Simulation summary

| Crystal | Space group | System | Theory | Remark | Formation energy [eV] |
|---|---|---|---|---|---|
| Al1 Sc2 Zn1 | Fm-3m, no. 225 | neutral Va_Sc defect, 32-atom cell, from the pure elements | PET-MAD-S 1.6 (machine-learned potential) | - | 2.27 |
| InMnO3 | P63/mmc | neutral O vacancy (4-fold site), 30-atom cell, from the pure elements | r2SCAN | not the ground state; doubtful: it includes the strain energy of another functional's geometry | 4.56 |
| Al1 B1 N1 P1 | P-6m2, no. 187 | neutral B_P defect, under +1.5% of biaxial strain in the (0001) plane (on the ordered crystal's own axes), 48-atom cell, from the pure elements | r²SCAN+rVV10 | doubtful: it includes the strain energy of another functional's geometry | 2.41 |
| ThSbSe | P4/nmm | neutral Se vacancy, 24-atom cell, from the pure elements | r2SCAN | - | 4.60 |
| tin monocarbide | P63mc, no. 186 | neutral Va_Sn defect (site 2 of 2), 32-atom cell, Sn-rich | PBEsol | - | 6.24 |
| CdZnTe2 | R3m | neutral Te vacancy (next to 3 Cd and 1 Zn), 28-atom cell, from the pure elements | r2SCAN | - | 2.26 |
| Ge1 Sb2 Se1 Te3 | - | neutral Te_Se defect in a sheet, 28-atom cell, from the pure elements | LDA | - | 0.24 |
| Co3 Fe1 | Pm-3m, no. 221 | neutral Fe_Co defect, 32-atom cell, Co-rich | MACE-MPA-0 (machine-learned potential) | - | -0.03 |
| NaSbSeTe | Pmn21 | neutral Na vacancy, 32-atom cell, from the pure elements | PET-OMAD-S+D3(BJ) (machine-learned potential) | - | 2.81 |
| Al1 Ga2 Sb3 | P3m1, no. 156 | neutral Va_Ga defect (site 1 of 2), 24-atom cell, from the pure elements | PBE | - | 1.97 |
| Co1 Ni1 Si8 Ti2 | Cmmm, no. 65 | neutral Si_Ti defect, 24-atom cell, from the pure elements | PBE | - | 3.54 |
| ullmannite-type PdSbSe | - | neutral Va_Se defect, 24-atom cell, from the pure elements | PET-OMat-S (machine-learned potential) | - | 1.45 |
| ordered W0.5Mo0.5Ge0.25Si1.75 | Pm, no. 6 | neutral Ge_Mo defect (site 2 of 2), 24-atom cell, from the pure elements | PET-OMAD-S (machine-learned potential) | - | 4.83 |
| ordered In0.8Ga0.2P0.8As0.2 | Cm, no. 8 | neutral As_P defect (site 3 of 4), 30-atom cell, from the pure elements | PET-MAD-S 1.6 (machine-learned potential) | - | -0.10 |
| orthorhombic palladium diselenide | Pbca, no. 61 | neutral Se_Pd defect, 24-atom cell, Pd-rich | optB88-vdW | doubtful: it includes the strain energy of another functional's geometry | 2.15 |
| As1 In3 P2 | C222, no. 21 | neutral In_i defect, 24-atom cell, from the pure elements | AM05 | doubtful: it includes the strain energy of another functional's geometry | 2.55 |
| molybdenum tetraboride | Immm, no. 71 | neutral H_i defect, 40-atom cell, B-rich | PBEsol | - | 1.18 |
| In2PAs | P-4m2 | neutral In vacancy, 32-atom cell, from the pure elements | PET-OMat-S (machine-learned potential) | - | 3.49 |
| Ta2Br5Cl3 | Cm | neutral Br vacancy (site 2 of 3), 30-atom cell, from the pure elements | optB88-vdW | doubtful: it includes the strain energy of another functional's geometry | 3.03 |
| Au1 Cs1 Se1 | Cmcm, no. 63 | neutral Va_Cs defect, 24-atom cell, from the pure elements | TPSS | doubtful: it includes the strain energy of another functional's geometry | 2.56 |
| C15 ZrFe2 | Fd-3m, no. 227 | neutral Zr_Fe defect, 24-atom cell, Zr-rich | MACE-MPA-0 (machine-learned potential) | - | 1.23 |
| Si4 Ta1 Ti3 | Pmmm, no. 47 | neutral Va_Ta defect, 32-atom cell, from the pure elements | PET-MAD-S 1.6 (machine-learned potential) | - | 1.26 |
| L12 TaIr3 | - | neutral Va_Ir defect, 32-atom cell, Ir-rich | PBEsol | - | 3.52 |
| P4 Sr3 | P1, no. 1 | neutral Va_P defect (7-fold site), 28-atom cell, P-rich | r2SCAN | - | 2.07 |